First-principles data

monoclinic HfO2 (P21/c), Y on Hf's site next to Zr on Hf's site, charge +1, spin 1, about C1 symmetry, nucleus: Hf with 7 O at 2.08 to 2.15 Å, 2.15 Å from the atom with the most spin; HSE (remark: the isotropic part lacks core polarization); isotropic component of the ¹⁷⁷Hf hyperfine tensor: -20.9 MHz; ¹⁷⁷Hf dipolar HFC A_dip (A∥ = A_iso + 2A_dip): -0.19 MHz
ordered Hf0.5Zr0.5O2 (Pc, #7), nearest-neighbor C(O)–C(O) pair, polar orthorhombic phase, Hf and Zr in alternate (001) planes, charge +1, spin 1/2, on the O site with 2 Hf and 2 Zr at a mean 2.19 Å and the O site with 2 Hf and 2 Zr at a mean 2.19 Å, about C1 symmetry, nucleus: Hf with 6 O at 2.03 to 2.26 Å and 1 C at 2.43 Å, 2.43 Å from the atom with the most spin; PBEsol on HSE06 geometries (remark: hardly checked against measurements for such a metal; this charge is never the stable one; the isotropic part lacks core polarization); isotropic component of the ¹⁷⁷Hf hyperfine tensor: -8.35 MHz; ¹⁷⁷Hf dipolar HFC A_dip (A∥ = A_iso + 2A_dip): -0.48 MHz
hafnon (hafnium silicate), nearest-neighbor Al(Si)–P(Si) pair, charge +1, spin 1/2, about Cs symmetry, nucleus: Hf with 8 O at 2.06 to 2.29 Å, 2.2 Å from the atom with the most spin; PBEsol on HSE06 geometries (remark: the isotropic part lacks core polarization); isotropic component of the ¹⁷⁷Hf hyperfine tensor: -9.53 MHz; ¹⁷⁷Hf dipolar HFC A_dip (A∥ = A_iso + 2A_dip): -0.43 MHz
alpha-aluminum oxide, nearest-neighbor Ga(Al)–Hf(Al) pair, charge 0, spin 1/2, about C3 symmetry, nucleus: Hf with 6 O at 2.04 to 2.09 Å, part of the defect, 2.67 Å from the atom with the most spin; r2SCAN on HSE06 geometries (remark: hardly checked against measurements for such a metal; this charge is never the stable one; the orbital term is left out, and may be large; the isotropic part lacks core polarization); isotropic component of the ¹⁷⁷Hf hyperfine tensor: 30.4 MHz; ¹⁷⁷Hf dipolar HFC A_dip (A∥ = A_iso + 2A_dip): 4.99 MHz